Computed values

crystal; symmetry; functional; result; observed
Ti2PtAu; P4/mmm; DFT (PBEsol); "crystal density 12.93 g/cm³; mean nearest-neighbour (NN) spacing 2.769 Å; a 2.831 Å; lattice parameter c 7.816 Å; mean Au-site bond distance (CN = 14) 2.993 Å"; -
ordered LuTa0.5Nb0.5O4; C2; DFT (PBE); "crystal density 8.510 g/cm³; mean nearest-neighbour (NN) spacing 1.963 Å; a 7.017 Å; unit-cell parameter b 10.97 Å; lattice parameter c 5.079 Å; lattice parameter β (conventional cell) 131.4 deg"; -
TaCo2Al; P4/mmm; DFT (PBEsol); "crystal density 10.85 g/cm³; mean nearest-neighbour (NN) spacing 2.500 Å; a 2.777 Å; lattice parameter c 6.467 Å; mean Ta-site bond distance (CN = 12) 2.685 Å"; -
ZnScGaC2; P-4m2; DFT (PBEsol); "crystal density 4.969 g/cm³; mean nearest-neighbour (NN) spacing 2.212 Å; a 3.706 Å; lattice parameter c 4.966 Å; mean Zn-site bond distance (CN = 4) 2.199 Å"; -
ordered W0.5Mo0.5SbI; P-6m2; rev-vdW-DF2; "crystal density 8.979 g/cm³; mean nearest-neighbour (NN) spacing 2.799 Å; a 3.393 Å; lattice parameter c 14.41 Å; mean Sb-site bond distance (CN = 3) 2.776 Å"; -
VWGeSi3; Amm2; DFT (PBEsol); "crystal density 8.059 g/cm³; mean nearest-neighbour (NN) spacing 2.580 Å; a 4.525 Å; unit-cell parameter b 4.524 Å; lattice parameter c 7.885 Å; mean V-site bond distance (CN = 10) 2.610 Å"; -
Be5Hf; P6/mmm; DFT (PBE); "crystal density 6.090 g/cm³; mean nearest-neighbour (NN) spacing 2.234 Å; a 4.525 Å; lattice parameter c 3.437 Å; mean Hf-site bond distance (CN = 18) 2.765 Å"; density = 6.006 g/cm³ (X-ray density), a = 4.519, c = 3.465 Å (D2d)
HfAs; Fm-3m; DFT (PBE); "crystal density 10.58 g/cm³; mean nearest-neighbour (NN) spacing 2.710 Å; a 5.419 Å; mean As-site bond distance (CN = 6) 2.710 Å"; -
Mo2NbCN2; Pm; DFT (PBEsol); "crystal density 8.258 g/cm³; mean nearest-neighbour (NN) spacing 2.028 Å; a 5.058 Å; unit-cell parameter b 2.853 Å; lattice parameter c 5.176 Å; lattice parameter β (conventional cell) 119.0 deg"; -
Ni2CuSn; Fm-3m; DFT (PBEsol); "crystal density 9.710 g/cm³; mean nearest-neighbour (NN) spacing 2.553 Å; a 5.896 Å; mean Cu-site bond distance (CN = 8) 2.553 Å"; a = 5.934 Å (D0_3)
ZnCuO2; P4mm; rev-vdW-DF2; "crystal density 5.528 g/cm³; mean nearest-neighbour (NN) spacing 1.969 Å; a 3.870 Å; lattice parameter c 3.227 Å; mean Cu-site bond distance (CN = 4) 1.953 Å"; -
ZrCo2; Fd-3m; DFT (PBEsol); "crystal density 8.824 g/cm³; mean nearest-neighbour (NN) spacing 2.543 Å; a 6.803 Å; mean Co-site bond distance (CN = 6) 2.405 Å"; density = 8.46 g/cm³, a = 6.935 Å (MgCu2 type)